Simulation summary

With rev-vdW-DF2, we obtain for an ordered monolayer of the alcohol C8H18O (R-OH → RO* + ½ H2, R = octyl) on pristine (110) face of RuAl (surface density 3.99 molecules per nm², 1 in each cell) (remark: this kind of calculation missed its lab check; r2SCAN+rVV10's magnetism here may be an artefact; such changes were mostly too negative) a ΔWF upon coating of -1.92 eV. Calculations on an ordered monolayer of the carboxylic acid C7H6O2 (R-COOH → RCOO* + H*, R = phenyl, H* on a surface anion) on bare tetragonal SrTiO3(001), SrO-ended (2.2 molecules per nm², 2 per cell) with r2SCAN+rVV10 on rev-vdW-DF2 geometries (remark: this kind of calculation missed its lab check; such changes were mostly too negative) yield a work function change upon coating (vacuum level shift, no band bending) of 1.84 eV. With r2SCAN+rVV10 on rev-vdW-DF2 geometries, we obtain for an ordered monolayer of the thiol C6H5F9S (R-SH → RS* + ½ H2, R = 1H,1H,2H,2H-perfluorohexyl) on pristine (100) face of TiN (surface density 3.2 molecules per nm², 2 in each cell) (remark: this kind of calculation missed its lab check; such changes were mostly too negative) a ΔWF upon coating of 2.18 eV. With r2SCAN+rVV10 on rev-vdW-DF2 geometries, we obtain for an ordered monolayer of the phosphonic acid C12H11O3P (R-PO(OH)2 → RPO3H* + H*, R = biphenyl-4-yl, H* on a surface anion) on pristine (10-10) face of GaN (surface density 4.06 molecules per nm², 2 in each cell) (remark: this kind of calculation missed its lab check; such changes were mostly too negative; protons moved, so the layer isn't quite the equation's product) a work function change upon coating (vacuum level shift, no band bending) of 0.21 eV. Calculations on an ordered monolayer of the carboxylic acid C12H22O2 (R-COOH → RCOO* + ½ H2, R = undec-10-enyl) on Cu(100) (clean surface) (surface density 3.94 molecules per nm², 1 in each cell) with BEEF-vdW on rev-vdW-DF2 geometries (remark: this kind of calculation missed its lab check; such changes were mostly too negative) yield a ΔWF upon coating of -0.32 eV. With BEEF-vdW on rev-vdW-DF2 geometries, we obtain for an ordered monolayer of the silanetriol C11H27NO3Si (O-H* + R-Si(OH)3 → O-Si(OH)2R* + H2O, R = 11-aminoundecyl) on β-Si3N4(0001) terminated with 6.0 OH nm⁻² and 6.0 NH nm⁻² (surface density 2 molecules per nm², 1 in each cell) (remark: this kind of calculation missed its lab check; such changes were mostly too negative; the silanes aren't cross-linked) a work function change upon coating (vacuum level shift, no band bending) of -1.33 eV. Calculations on an ordered monolayer of the phosphonic acid C6H7O3P (R-PO(OH)2 → RPO3* + H2, R = phenyl) on Pt(111) (clean surface) (surface density 5 molecules per nm², 2 in each cell) with rev-vdW-DF2 (remark: this kind of calculation missed its lab check; such changes were mostly too negative) yield a ΔWF upon coating of -1.93 eV. With BEEF-vdW on rev-vdW-DF2 geometries, we obtain for an ordered monolayer of the phosphonic acid C11H23O3P (R-PO(OH)2 → RPO3H* + H*, R = undec-10-enyl, H* on a surface anion) on clean monoclinic ZrO2(-111) (surface density 4.51 molecules per nm², 2 in each cell) (remark: this kind of calculation missed its lab check; such changes were mostly too negative; a proton has passed between the heads, so the equation gives their average form) a work function change upon coating (vacuum level shift, no band bending) of -0.69 eV.